First-principles data

| compound | symmetry | case | theory | result |
|---|---|---|---|---|
| Bi2O2Te | I4/mmm | face: (0 0 1) | a learned potential, on slabs that it relaxed and DFT didn't | Wulff-averaged surface energy from slabs optimized by a machine learning interatomic potential without DFT relaxation 0.58 J/m^2; percentage area of the dominant form in the equilibrium habit, from slabs optimised with a machine-learned interatomic potential and not DFT 31 %; flatness of the Wulff polyhedron based on surface slabs relaxed only with a machine-learned force field 1.113; Wulff shape elongation (MLIP-relaxed slabs, no DFT relaxation) 1; sphericity Ψ of the Wulff construction from slabs optimized with a machine-learned interatomic potential and not with DFT 0.97; {001} contribution to the surface area of the equilibrium crystal shape (ECS), from slabs optimized with an ML potential rather than DFT 3 % |
| OZr3 | R-3c | - | a learned potential, on slabs that it relaxed and DFT didn't | Wulff-averaged surface energy from slabs optimized by a machine learning interatomic potential without DFT relaxation 2.11 J/m^2; percentage area of the dominant form in the equilibrium habit, from slabs optimised with a machine-learned interatomic potential and not DFT 53.9 %; flatness of the Wulff polyhedron based on surface slabs relaxed only with a machine-learned force field 1; Wulff shape elongation (MLIP-relaxed slabs, no DFT relaxation) 1.05; sphericity Ψ of the Wulff construction from slabs optimized with a machine-learned interatomic potential and not with DFT 0.97 |
| Bf-BTi | - | - | a learned potential, on slabs that it relaxed and DFT didn't | Wulff-averaged surface energy from slabs optimized by a machine learning interatomic potential without DFT relaxation 3.04 J/m^2; percentage area of the dominant form in the equilibrium habit, from slabs optimised with a machine-learned interatomic potential and not DFT 45.5 %; flatness of the Wulff polyhedron based on surface slabs relaxed only with a machine-learned force field 1.22; Wulff shape elongation (MLIP-relaxed slabs, no DFT relaxation) 1.01; sphericity Ψ of the Wulff construction from slabs optimized with a machine-learned interatomic potential and not with DFT 0.92 |
| CuNbO3 | C2/m | - | a learned potential, on slabs that it relaxed and DFT didn't | Wulff-averaged surface energy from slabs optimized by a machine learning interatomic potential without DFT relaxation 0.73 J/m^2; percentage area of the dominant form in the equilibrium habit, from slabs optimised with a machine-learned interatomic potential and not DFT 49 %; flatness of the Wulff polyhedron based on surface slabs relaxed only with a machine-learned force field 1; Wulff shape elongation (MLIP-relaxed slabs, no DFT relaxation) 1.18; sphericity Ψ of the Wulff construction from slabs optimized with a machine-learned interatomic potential and not with DFT 0.90 |
| Heusler InNi2Zr | Fm-3m | - | a learned potential, on slabs that it relaxed and DFT didn't | Wulff-averaged surface energy from slabs optimized by a machine learning interatomic potential without DFT relaxation 1.95 J/m^2; percentage area of the dominant form in the equilibrium habit, from slabs optimised with a machine-learned interatomic potential and not DFT 80.7 %; flatness of the Wulff polyhedron based on surface slabs relaxed only with a machine-learned force field 1; Wulff shape elongation (MLIP-relaxed slabs, no DFT relaxation) 1; sphericity Ψ of the Wulff construction from slabs optimized with a machine-learned interatomic potential and not with DFT 0.94 |
| Hf3Ni3Sb4 | I-43d | - | a learned potential, on slabs that it relaxed and DFT didn't | Wulff-averaged surface energy from slabs optimized by a machine learning interatomic potential without DFT relaxation 1.68 J/m^2; percentage area of the dominant form in the equilibrium habit, from slabs optimised with a machine-learned interatomic potential and not DFT 31 %; flatness of the Wulff polyhedron based on surface slabs relaxed only with a machine-learned force field 1; Wulff shape elongation (MLIP-relaxed slabs, no DFT relaxation) 1; sphericity Ψ of the Wulff construction from slabs optimized with a machine-learned interatomic potential and not with DFT 0.99 |
| SbSc7Se5 | Cmcm | - | a learned potential, on slabs that it relaxed and DFT didn't | Wulff-averaged surface energy from slabs optimized by a machine learning interatomic potential without DFT relaxation 0.92 J/m^2; percentage area of the dominant form in the equilibrium habit, from slabs optimised with a machine-learned interatomic potential and not DFT 49 %; flatness of the Wulff polyhedron based on surface slabs relaxed only with a machine-learned force field 1.008; Wulff shape elongation (MLIP-relaxed slabs, no DFT relaxation) 1.14; sphericity Ψ of the Wulff construction from slabs optimized with a machine-learned interatomic potential and not with DFT 0.89 |
| As2HfO8Sr | C2/m | - | a learned potential, on slabs that it relaxed and DFT didn't | Wulff-averaged surface energy from slabs optimized by a machine learning interatomic potential without DFT relaxation 0.83 J/m^2; percentage area of the dominant form in the equilibrium habit, from slabs optimised with a machine-learned interatomic potential and not DFT 49 %; flatness of the Wulff polyhedron based on surface slabs relaxed only with a machine-learned force field 1.3; Wulff shape elongation (MLIP-relaxed slabs, no DFT relaxation) 1.32; sphericity Ψ of the Wulff construction from slabs optimized with a machine-learned interatomic potential and not with DFT 0.86 |
| InGa2AlO6 | C2/c | - | a learned potential, on slabs that it relaxed and DFT didn't | Wulff-averaged surface energy from slabs optimized by a machine learning interatomic potential without DFT relaxation 1.34 J/m^2; percentage area of the dominant form in the equilibrium habit, from slabs optimised with a machine-learned interatomic potential and not DFT 28 %; flatness of the Wulff polyhedron based on surface slabs relaxed only with a machine-learned force field 1.11; Wulff shape elongation (MLIP-relaxed slabs, no DFT relaxation) 1.06; sphericity Ψ of the Wulff construction from slabs optimized with a machine-learned interatomic potential and not with DFT 0.92 |
| AlCr2O6 | P321 | face: (0 0 1) | a learned potential, on slabs that it relaxed and DFT didn't | Wulff-averaged surface energy from slabs optimized by a machine learning interatomic potential without DFT relaxation 0.70 J/m^2; percentage area of the dominant form in the equilibrium habit, from slabs optimised with a machine-learned interatomic potential and not DFT 54 %; flatness of the Wulff polyhedron based on surface slabs relaxed only with a machine-learned force field 1.6; Wulff shape elongation (MLIP-relaxed slabs, no DFT relaxation) 1; sphericity Ψ of the Wulff construction from slabs optimized with a machine-learned interatomic potential and not with DFT 0.86; {001} contribution to the surface area of the equilibrium crystal shape (ECS), from slabs optimized with an ML potential rather than DFT 0.00 % |
| CeRbTe2 | R-3m | face: (0 0 1) | a learned potential, on slabs that it relaxed and DFT didn't | Wulff-averaged surface energy from slabs optimized by a machine learning interatomic potential without DFT relaxation 0.374 J/m^2; percentage area of the dominant form in the equilibrium habit, from slabs optimised with a machine-learned interatomic potential and not DFT 83 %; flatness of the Wulff polyhedron based on surface slabs relaxed only with a machine-learned force field 1.04; Wulff shape elongation (MLIP-relaxed slabs, no DFT relaxation) 1; sphericity Ψ of the Wulff construction from slabs optimized with a machine-learned interatomic potential and not with DFT 0.84; {001} contribution to the surface area of the equilibrium crystal shape (ECS), from slabs optimized with an ML potential rather than DFT 4 % |
| Hf4N | Pm-3m | - | a learned potential, on slabs that it relaxed and DFT didn't | Wulff-averaged surface energy from slabs optimized by a machine learning interatomic potential without DFT relaxation 2.15 J/m^2; percentage area of the dominant form in the equilibrium habit, from slabs optimised with a machine-learned interatomic potential and not DFT 51.5 %; flatness of the Wulff polyhedron based on surface slabs relaxed only with a machine-learned force field 1; Wulff shape elongation (MLIP-relaxed slabs, no DFT relaxation) 1; sphericity Ψ of the Wulff construction from slabs optimized with a machine-learned interatomic potential and not with DFT 0.94 |
| AlS | P63/mmc | face: (2 1 3) | a learned potential, on slabs that it relaxed and DFT didn't | Wulff-averaged surface energy from slabs optimized by a machine learning interatomic potential without DFT relaxation 0.27 J/m^2; percentage area of the dominant form in the equilibrium habit, from slabs optimised with a machine-learned interatomic potential and not DFT 80 %; flatness of the Wulff polyhedron based on surface slabs relaxed only with a machine-learned force field 7.38; Wulff shape elongation (MLIP-relaxed slabs, no DFT relaxation) 1; sphericity Ψ of the Wulff construction from slabs optimized with a machine-learned interatomic potential and not with DFT 0.52; {213} contribution to the surface area of the equilibrium crystal shape (ECS), from slabs optimized with an ML potential rather than DFT 13 % |
| Ti3BiTe | P4/nmm | - | a learned potential, on slabs that it relaxed and DFT didn't | Wulff-averaged surface energy from slabs optimized by a machine learning interatomic potential without DFT relaxation 0.40 J/m^2; percentage area of the dominant form in the equilibrium habit, from slabs optimised with a machine-learned interatomic potential and not DFT 71 %; flatness of the Wulff polyhedron based on surface slabs relaxed only with a machine-learned force field 4.769; Wulff shape elongation (MLIP-relaxed slabs, no DFT relaxation) 1; sphericity Ψ of the Wulff construction from slabs optimized with a machine-learned interatomic potential and not with DFT 0.61 |
| MnAu3(IO3)6 | P-1 | - | a learned potential, on slabs that it relaxed and DFT didn't | Wulff-averaged surface energy from slabs optimized by a machine learning interatomic potential without DFT relaxation 0.35 J/m^2; percentage area of the dominant form in the equilibrium habit, from slabs optimised with a machine-learned interatomic potential and not DFT 22 %; flatness of the Wulff polyhedron based on surface slabs relaxed only with a machine-learned force field 1.13; Wulff shape elongation (MLIP-relaxed slabs, no DFT relaxation) 1.16; sphericity Ψ of the Wulff construction from slabs optimized with a machine-learned interatomic potential and not with DFT 0.913 |
| Cd2In6Mg3 | P-1 | - | a learned potential, on slabs that it relaxed and DFT didn't | Wulff-averaged surface energy from slabs optimized by a machine learning interatomic potential without DFT relaxation 0.62 J/m^2; percentage area of the dominant form in the equilibrium habit, from slabs optimised with a machine-learned interatomic potential and not DFT 19 %; flatness of the Wulff polyhedron based on surface slabs relaxed only with a machine-learned force field 1.03; Wulff shape elongation (MLIP-relaxed slabs, no DFT relaxation) 1.02; sphericity Ψ of the Wulff construction from slabs optimized with a machine-learned interatomic potential and not with DFT 0.93 |
| LN-type O3SnZn | - | face: (0 1 2) | a learned potential, on slabs that it relaxed and DFT didn't | Wulff-averaged surface energy from slabs optimized by a machine learning interatomic potential without DFT relaxation 1.80 J/m^2; percentage area of the dominant form in the equilibrium habit, from slabs optimised with a machine-learned interatomic potential and not DFT 41 %; flatness of the Wulff polyhedron based on surface slabs relaxed only with a machine-learned force field 1; Wulff shape elongation (MLIP-relaxed slabs, no DFT relaxation) 1; sphericity Ψ of the Wulff construction from slabs optimized with a machine-learned interatomic potential and not with DFT 0.96; {012} contribution to the surface area of the equilibrium crystal shape (ECS), from slabs optimized with an ML potential rather than DFT 0.00 % |
| O8Sr6Zr | Fm-3m | - | a learned potential, on slabs that it relaxed and DFT didn't | Wulff-averaged surface energy from slabs optimized by a machine learning interatomic potential without DFT relaxation 0.74 J/m^2; percentage area of the dominant form in the equilibrium habit, from slabs optimised with a machine-learned interatomic potential and not DFT 100 %; flatness of the Wulff polyhedron based on surface slabs relaxed only with a machine-learned force field 1; Wulff shape elongation (MLIP-relaxed slabs, no DFT relaxation) 1; sphericity Ψ of the Wulff construction from slabs optimized with a machine-learned interatomic potential and not with DFT 0.806 |
| Fe2LiP2 | I4/mmm | - | a learned potential, on slabs that it relaxed and DFT didn't | Wulff-averaged surface energy from slabs optimized by a machine learning interatomic potential without DFT relaxation 1.34 J/m^2; percentage area of the dominant form in the equilibrium habit, from slabs optimised with a machine-learned interatomic potential and not DFT 32 %; flatness of the Wulff polyhedron based on surface slabs relaxed only with a machine-learned force field 2.09; Wulff shape elongation (MLIP-relaxed slabs, no DFT relaxation) 1; sphericity Ψ of the Wulff construction from slabs optimized with a machine-learned interatomic potential and not with DFT 0.88 |
| Ge2SbTe4 | C2/m | - | a learned potential, on slabs that it relaxed and DFT didn't | Wulff-averaged surface energy from slabs optimized by a machine learning interatomic potential without DFT relaxation 0.33 J/m^2; percentage area of the dominant form in the equilibrium habit, from slabs optimised with a machine-learned interatomic potential and not DFT 28 %; flatness of the Wulff polyhedron based on surface slabs relaxed only with a machine-learned force field 1.273; Wulff shape elongation (MLIP-relaxed slabs, no DFT relaxation) 1.06; sphericity Ψ of the Wulff construction from slabs optimized with a machine-learned interatomic potential and not with DFT 0.92 |
| Pt8V | I4/mmm | - | a learned potential, on slabs that it relaxed and DFT didn't | Wulff-averaged surface energy from slabs optimized by a machine learning interatomic potential without DFT relaxation 2.44 J/m^2; percentage area of the dominant form in the equilibrium habit, from slabs optimised with a machine-learned interatomic potential and not DFT 55.5 %; flatness of the Wulff polyhedron based on surface slabs relaxed only with a machine-learned force field 1; Wulff shape elongation (MLIP-relaxed slabs, no DFT relaxation) 1.08; sphericity Ψ of the Wulff construction from slabs optimized with a machine-learned interatomic potential and not with DFT 0.94 |
| triclinic NiO6V2 | - | - | a learned potential, on slabs that it relaxed and DFT didn't | Wulff-averaged surface energy from slabs optimized by a machine learning interatomic potential without DFT relaxation 0.84 J/m^2; percentage area of the dominant form in the equilibrium habit, from slabs optimised with a machine-learned interatomic potential and not DFT 20 %; flatness of the Wulff polyhedron based on surface slabs relaxed only with a machine-learned force field 1.35; Wulff shape elongation (MLIP-relaxed slabs, no DFT relaxation) 1.06; sphericity Ψ of the Wulff construction from slabs optimized with a machine-learned interatomic potential and not with DFT 0.93 |
| CoTaTe2 | P2_1/c | - | a learned potential, on slabs that it relaxed and DFT didn't | Wulff-averaged surface energy from slabs optimized by a machine learning interatomic potential without DFT relaxation 0.45 J/m^2; percentage area of the dominant form in the equilibrium habit, from slabs optimised with a machine-learned interatomic potential and not DFT 70 %; flatness of the Wulff polyhedron based on surface slabs relaxed only with a machine-learned force field 4.8; Wulff shape elongation (MLIP-relaxed slabs, no DFT relaxation) 1.1; sphericity Ψ of the Wulff construction from slabs optimized with a machine-learned interatomic potential and not with DFT 0.63 |
| G-phase Co16Hf6Si7 | - | - | a learned potential, on slabs that it relaxed and DFT didn't | Wulff-averaged surface energy from slabs optimized by a machine learning interatomic potential without DFT relaxation 2.788 J/m^2; percentage area of the dominant form in the equilibrium habit, from slabs optimised with a machine-learned interatomic potential and not DFT 39 %; flatness of the Wulff polyhedron based on surface slabs relaxed only with a machine-learned force field 1; Wulff shape elongation (MLIP-relaxed slabs, no DFT relaxation) 1; sphericity Ψ of the Wulff construction from slabs optimized with a machine-learned interatomic potential and not with DFT 0.98 |
| AlB8Ta3 | P6/mmm | - | a learned potential, on slabs that it relaxed and DFT didn't | Wulff-averaged surface energy from slabs optimized by a machine learning interatomic potential without DFT relaxation 2.29 J/m^2; percentage area of the dominant form in the equilibrium habit, from slabs optimised with a machine-learned interatomic potential and not DFT 45 %; flatness of the Wulff polyhedron based on surface slabs relaxed only with a machine-learned force field 1.07; Wulff shape elongation (MLIP-relaxed slabs, no DFT relaxation) 1; sphericity Ψ of the Wulff construction from slabs optimized with a machine-learned interatomic potential and not with DFT 0.94 |
| C2V3 | Cmcm | - | a learned potential, on slabs that it relaxed and DFT didn't | Wulff-averaged surface energy from slabs optimized by a machine learning interatomic potential without DFT relaxation 3.11 J/m^2; percentage area of the dominant form in the equilibrium habit, from slabs optimised with a machine-learned interatomic potential and not DFT 42 %; flatness of the Wulff polyhedron based on surface slabs relaxed only with a machine-learned force field 1.009; Wulff shape elongation (MLIP-relaxed slabs, no DFT relaxation) 1.05; sphericity Ψ of the Wulff construction from slabs optimized with a machine-learned interatomic potential and not with DFT 0.92 |
| Rb2Ta15O32 | R-3 | - | a learned potential, on slabs that it relaxed and DFT didn't | Wulff-averaged surface energy from slabs optimized by a machine learning interatomic potential without DFT relaxation 1.43 J/m^2; percentage area of the dominant form in the equilibrium habit, from slabs optimised with a machine-learned interatomic potential and not DFT 24 %; flatness of the Wulff polyhedron based on surface slabs relaxed only with a machine-learned force field 1.21; Wulff shape elongation (MLIP-relaxed slabs, no DFT relaxation) 1; sphericity Ψ of the Wulff construction from slabs optimized with a machine-learned interatomic potential and not with DFT 0.95 |
| As2Cu4K | R-3m | - | a learned potential, on slabs that it relaxed and DFT didn't | Wulff-averaged surface energy from slabs optimized by a machine learning interatomic potential without DFT relaxation 0.83 J/m^2; percentage area of the dominant form in the equilibrium habit, from slabs optimised with a machine-learned interatomic potential and not DFT 26 %; flatness of the Wulff polyhedron based on surface slabs relaxed only with a machine-learned force field 1.36; Wulff shape elongation (MLIP-relaxed slabs, no DFT relaxation) 1; sphericity Ψ of the Wulff construction from slabs optimized with a machine-learned interatomic potential and not with DFT 0.95 |
| CdGeO3 | C2/c | - | a learned potential, on slabs that it relaxed and DFT didn't | Wulff-averaged surface energy from slabs optimized by a machine learning interatomic potential without DFT relaxation 0.94 J/m^2; percentage area of the dominant form in the equilibrium habit, from slabs optimised with a machine-learned interatomic potential and not DFT 47 %; flatness of the Wulff polyhedron based on surface slabs relaxed only with a machine-learned force field 1.2; Wulff shape elongation (MLIP-relaxed slabs, no DFT relaxation) 1.28; sphericity Ψ of the Wulff construction from slabs optimized with a machine-learned interatomic potential and not with DFT 0.89 |
| AsTe | Fm-3m | - | a learned potential, on slabs that it relaxed and DFT didn't | Wulff-averaged surface energy from slabs optimized by a machine learning interatomic potential without DFT relaxation 0.378 J/m^2; percentage area of the dominant form in the equilibrium habit, from slabs optimised with a machine-learned interatomic potential and not DFT 69 %; flatness of the Wulff polyhedron based on surface slabs relaxed only with a machine-learned force field 1; Wulff shape elongation (MLIP-relaxed slabs, no DFT relaxation) 1; sphericity Ψ of the Wulff construction from slabs optimized with a machine-learned interatomic potential and not with DFT 0.96 |
| Gd3N2S | P-3m1 | face: (0 0 1) | a learned potential, on slabs that it relaxed and DFT didn't | Wulff-averaged surface energy from slabs optimized by a machine learning interatomic potential without DFT relaxation 1.11 J/m^2; percentage area of the dominant form in the equilibrium habit, from slabs optimised with a machine-learned interatomic potential and not DFT 97 %; flatness of the Wulff polyhedron based on surface slabs relaxed only with a machine-learned force field 1; Wulff shape elongation (MLIP-relaxed slabs, no DFT relaxation) 1.03; sphericity Ψ of the Wulff construction from slabs optimized with a machine-learned interatomic potential and not with DFT 0.81; {001} contribution to the surface area of the equilibrium crystal shape (ECS), from slabs optimized with an ML potential rather than DFT 0.00 % |
| I6LiMn2 | C2/m | face: (0 0 1) | a learned potential, on slabs that it relaxed and DFT didn't | Wulff-averaged surface energy from slabs optimized by a machine learning interatomic potential without DFT relaxation 0.13 J/m^2; percentage area of the dominant form in the equilibrium habit, from slabs optimised with a machine-learned interatomic potential and not DFT 39 %; flatness of the Wulff polyhedron based on surface slabs relaxed only with a machine-learned force field 1.13; Wulff shape elongation (MLIP-relaxed slabs, no DFT relaxation) 1.03; sphericity Ψ of the Wulff construction from slabs optimized with a machine-learned interatomic potential and not with DFT 0.92; {001} contribution to the surface area of the equilibrium crystal shape (ECS), from slabs optimized with an ML potential rather than DFT 0.00 % |